Calculated properties

PBEsol+DMFT run on MoSn₂S₂Se₄ (No. 12) finished: largest lasting moment of a d shell in the paramagnet = 1.340 μB, largest instantaneous moment of a d shell = 2.151 μB
hybrid DFT (HSE06) run on TaCo₈ (No. 139), NM calculation finished: calculated band gap = 0.00 eV